Calculated properties

rhombohedral Al3O6V in R3, No. 146
functional: DFT-LDA
net spin moment: 0.20 μB/atom